| Formula | Symmetry | System | Functional | ΔE_sub [eV] |
|---|---|---|---|---|
| PdSi | P2₁3 | Sn-on-Si substitution, 1 in 16 | PET-OMAD-S (machine-learned potential) | 0.41 |